Si at the Σ13 (510) symmetric tilt grain boundary about [001] in fcc Cu (solute swapped for a Cu atom 2.8 Å from the plane of the boundary, one per 0.98 nm² of boundary area) was studied in r2SCAN (remark: this method missed its lab check), where its segregation energy relative to a substitutional site in bulk Cu (negative = favorable segregation) equals -0.08 eV.